DFT results

## Sn2PdTi8 (#12)
r2SCAN results
principal EFG component Vzz at the Pd site: 12.6 ×10²¹ V/m²
EFG asymmetry (Pd): 0.65
Pd quadrupolar coupling magnitude: 200 MHz
highest NQR transition frequency for Pd: 56.2 MHz
principal EFG component Vzz at the Sn site: -2.60 ×10²¹ V/m²
EFG asymmetry (Sn): 0.97

## NiPbSr3O6 (#167)
r2SCAN+U results
principal EFG component Vzz at the Sr site: 5.20 ×10²¹ V/m²
EFG asymmetry (Sr): 0.61
Sr quadrupolar coupling magnitude: 38.4 MHz
highest NQR transition frequency for Sr: 6.20 MHz
principal EFG component Vzz at the Pb site: -18.8 ×10²¹ V/m²
EFG asymmetry (Pb): 0.00

## PbAgNa2F6 (#146)
r2SCAN results
principal EFG component Vzz at the Ag site: -0.13 ×10²¹ V/m²
EFG asymmetry (Ag): 0.00
principal EFG component Vzz at the Pb site: 2.71 ×10²¹ V/m²
EFG asymmetry (Pb): 0.00

## Au5Sr (#155)
r2SCAN results
principal EFG component Vzz at the Sr site: -3.50 ×10²¹ V/m²
EFG asymmetry (Sr): 0.00
Sr quadrupolar coupling magnitude: 25.8 MHz
highest NQR transition frequency for Sr: 4.30 MHz

## NiPSe (#198)
r2SCAN results
principal EFG component Vzz at the Ni site: -1.78 ×10²¹ V/m²
EFG asymmetry (Ni): 0.00
Ni quadrupolar coupling magnitude: 6.97 MHz
highest NQR transition frequency for Ni: 3.48 MHz
principal EFG component Vzz at the P site: 7.14 ×10²¹ V/m²
EFG asymmetry (P): 0.00

## Al6Zr2Sc (#191)
r2SCAN results
principal EFG component Vzz at the Sc site: -3.39 ×10²¹ V/m²
EFG asymmetry (Sc): 0.00
Sc quadrupolar coupling magnitude: 18.0 MHz
highest NQR transition frequency for Sc: 3.87 MHz
principal EFG component Vzz at the Zr site: -9.06 ×10²¹ V/m²
EFG asymmetry (Zr): 0.00

## LaCN2Br (#11)
r2SCAN results
principal EFG component Vzz at the Br site: 7.82 ×10²¹ V/m²
EFG asymmetry (Br): 0.73
Br quadrupolar coupling magnitude: 58.4 MHz
highest NQR transition frequency for Br: 31.7 MHz

## Nb2Pd8In (C2/m)
r2SCAN results
principal EFG component Vzz at the Nb site: 1.94 ×10²¹ V/m²
EFG asymmetry (Nb): 0.34
Nb quadrupolar coupling magnitude: 15.0 MHz
highest NQR transition frequency for Nb: 2.48 MHz
principal EFG component Vzz at the In site: -5.81 ×10²¹ V/m²
EFG asymmetry (In): 0.06